DFT results

At the DFT (r2SCAN) level, a (1 1 1) slab of Pd₆Zn₂B [Fm-3m] (film 18.3 angstroms in thickness) shows a surface energy σ of 1.37 J/m^2.

At the hybrid DFT (HSE06) level, a neutral copper vacancy defect in Cu₂ZnSnS₄ (CZTS) [P-42m] (supercell size: 32 atoms) shows a computed max. energy gap near E_F of 1.182 eV and a computed highest occupied to lowest unoccupied eigenvalue gap of 0.000 eV.